{"formula": "NiPd₃", "sg": "P4/mmm", "case": "(001) surface plane, Pd termination above Ni", "xc": "r²SCAN", "work function Φ [eV]": 4.84}
{"formula": "YSc₄O", "sg": "Cmcm", "case": "(100) surface plane, YSc₄O termination above YSc₄O", "xc": "r²SCAN", "work function Φ [eV]": 3.18}
{"formula": "A-site-ordered perovskite AgCu₃V₄O₁₂", "case": "(110) surface plane, 2 O termination above O", "xc": "r²SCAN", "work function Φ [eV]": 5.40}
{"formula": "CaPd₅", "sg": "P6/mmm", "case": "(10-10) surface plane, CaPd termination above Pd", "xc": "r²SCAN", "work function Φ [eV]": 3.21}
{"formula": "BaGe7P12", "sg": "R-3", "case": "(02-21) surface, ending in P over P", "xc": "r²SCAN", "work function Φ [eV]": 4.94}
{"formula": "FeSnRuO₆", "sg": "P4₂nm", "case": "(110) surface plane, 3 O termination above Fe₂Sn₂Ru₂O₆", "xc": "r²SCAN", "work function Φ [eV]": 6.52}
{"formula": "Ni₅P₂", "sg": "P6₃cm", "case": "(10-11) surface plane, Ni termination above P (out of NiP), Ni and Ni", "xc": "r²SCAN", "work function Φ [eV]": 4.86}
{"formula": "Ni₃VTe₂Se₂", "sg": "Cmm2", "case": "(310) surface plane, Se (out of TeSe) termination above Ni, Te (out of TeSe), NiV (out of Ni₂V) and TeSe", "xc": "r²SCAN", "work function Φ [eV]": 5.05}
{"formula": "CoGa₃", "sg": "P4₂/mnm", "case": "(111) surface plane, half a layer of Ga termination above Ga", "xc": "r²SCAN", "work function Φ [eV]": 4.30}
{"formula": "SrCu₂Sn₂", "sg": "C2/m", "case": "(100) surface plane, Sn termination above Cu", "xc": "r²SCAN", "work function Φ [eV]": 4.43}
{"formula": "Ca5Pt2", "sg": "C2/c", "case": "(001) surface, ending in Ca over CaPt", "xc": "r²SCAN", "work function Φ [eV]": 2.79}
{"formula": "Magnéli phase W₁₀O₂₉", "case": "(001) surface plane, O termination above O, WO, O, O, W, O and O", "xc": "r²SCAN", "work function Φ [eV]": 7.00}